Formula; Case; Theory; Remark; Work function φ [eV]
Ag2 Ba2 Sn1; (010) thin film, about 13 Å thick (on the ordered crystal's own axes), with Zn for the outermost Ag; DFT-HSE06; doubtful: this k-mesh is coarse for a metal; 2.6